| Compound | Case | Functional | Remark | Result |
|---|---|---|---|---|
| gas-phase dissociative ionization e⁻ + WCl5(NHMe) → WCl4(NHMe)⁺ + Cl + 2 e⁻ | - | r2SCAN-D4//ωB97X-D3(BJ) | not checked against measurements | thermochemical reaction threshold ΔE(0 K) 10.22 eV |
| aqueous [Sn(H2O)6]⁴⁺ | octahedral, singlet | ωB97M-V/SMD//B3LYP-D4 with no outer waters | - | HOMO energy -14.300 eV; ε_LUMO (orbital may be diffuse) -1.283 eV; continuum solvation energy -3456.5 kJ/mol; dipole moment about the center of mass 4.66 D |
| amorphous SiO_x (x = 1.5) in a supercell of composition Si₄₄O₆₆ | reaction Si-Si + NH3 → Si-NH2 + H-Si of one molecule with one Si-Si bond, at one 2.29 Å bond picked as typical, with the attacked Si bonded to 2 O and 2 Si, and the leaving Si to 1 O and 3 Si at angles of 101°, 104° and 110° to the bond | r2SCAN on r2SCAN+rVV10 geometries | not checked against measurements; the glass is a bond-switching model | E(pre-reaction complex) − E(empty glass) − E(free molecule) -0.41 eV |
| diamond (carbon) | Sb_C, in its lowest form at each charge | DD-r2SCAN | - | E(+/0) - E_VBM 5.33 eV; dε(+1/0)/dP, referenced to the VBM 5 meV/GPa; pressure coefficient of EC − ε(+1/0) 1 meV/GPa |
| gallium phosphide | V_Ga–V_P pair, charge -1, spin 1/2, about Cs symmetry, nucleus: P with 4 Ga at 2.33 to 2.38 Å, 2.33 Å from the atom with the most spin, mean of 2 alike | hybrid DFT (HSE06) | this charge is never the stable one; the isotropic part lacks core polarization | A_iso(³¹P) 25.9 MHz; anisotropic part of the ³¹P hyperfine tensor, (A∥ − a_iso)/2 9.25 MHz |
| amorphous InZnO_x (In/Zn = 1/3) | O atom (bonded to 1 In and 3 Zn; 3.25 Å from the defect) at interstitial H (charge -1; as H on metal; nearest metals Zn at 1.7 Å, Zn at 1.8 Å, Zn at 2.5 Å, Zn at 2.6 Å and Zn at 3.0 Å) | DFT (r2SCAN) | such values missed their lab check; a learned potential made the glass; usually not the lowest form at this charge; includes a lasting rearrangement of the glass; the sign means little, as η is near 1 | ¹⁷O C_Q -3.26 MHz; electric-field-gradient (EFG) asymmetry η 0.99 |
| Ti vacancy in a stack of orthorhombic Hf0.5Zr0.5O2 between TiN(111) electrodes with 5.6 more O per nm² | 2.3 Å inside the electrode from interface 1, at a site bonded to 6 N, 6.3×10¹³ per cm² | LAK | one site in one model; not checked against measurements | formation energy at the electrode's Fermi level (against hcp Ti) 2.39 eV |
| rearranged NH₂/NH-terminated amorphous Si₃N₄ after adsorption of 5.2 HCl/nm² | 1.16 nm² cell | r2SCAN+rVV10 | a rebuilt layer, which a real surface needn't reach; one patch of a glass that a learned potential made | mean QTAIM (Bader) atomic charge in the starting surface, surface N subsequently bonded to 1 added H -2.44 e; post-modification mean Bader charge of surface N bound to 1 added H -2.07 e; average initial length of the N–Si back bonds left unbroken by the modification, for surface N atoms that bond to 1 added H 1.667 Å; avg. N-Si back bond length, modified surface, intact bonds, surface N with 1 added H 1.705 Å |
| gaseous HfF4(py) | name: tetrafluoro(pyridine)hafnium | binary-encounter-Bethe (BEB) theory on Hartree-Fock orbitals with an ωB97M-V threshold | not checked against measurements; Hartree-Fock's electronic state may differ from DFT's | kiz (Maxwellian, Te = 2 eV) 1.4e-16 m³/s; kiz (Maxwellian, Te = 3 eV) 1.5e-15 m³/s; kiz (Maxwellian, Te = 5 eV) 1.3e-14 m³/s; kiz (Maxwellian, Te = 10 eV) 8.4e-14 m³/s |
| gaseous Sn(O)H | name: hydridooxotin | ωB97X-D3(BJ) | - | zero-point vibrational energy 0.168 eV |
| gas-phase silylation Ir(EtCp)(cod) + SiH4 → Ir(SiH3)(cod) + EtCpH | EtCpH: 1-ethylcyclopentadiene, cod: 1,5-cyclooctadiene | PBE0-D3(BJ)//ωB97X-D3(BJ) | not checked against measurements | enthalpy of reaction at 298 K 196.3 kJ/mol |
| 4H-SiC(0001) surface with one OH group bonded to each topmost Si | reaction O-H* + MoOCl4 → O-MoOCl3* + HCl, 0.98 nm² cell | HSE06-D3(BJ)//r2SCAN+rVV10 | not checked against measurements; on the hexagonally stacked one of this polytype's two terraces | reaction energy with the products still adsorbed, referenced to the separated reactants 0.31 eV; ΔEr for non-interacting reactants going to non-interacting products 0.58 eV; annealed-surface reaction energy, separated reactants to separated products 0.08 eV; byproduct desorption energy, E_des 0.27 eV |